First-principles data

crystal; system; theory; remark; sum of the two in-plane components of the infrared intensity per cell [km/mol]
amorphous SiO₂ with 4.1 OH/nm²; "band of the rock of CH3 bonded to N (mixed with the antisymmetric deformation of CH3 bonded to N; the highest in wavenumber of 3 such; one mode per cell) at the reacting site before the step O-H* + (O)2Hf(C5H5)(NMe2)* → (O)3Hf(C5H5)* + HNMe2 (earlier: HfCp(NMe2)3 binds at O-H and loses NMe2 as HNMe2, then the grafted group loses NMe2 as HNMe2 to another O-H), A_cell = 1.5 nm²"; PBEsol; "not checked against measurements; one small patch, and a learned potential made the glass; rough, from few k-points"; 29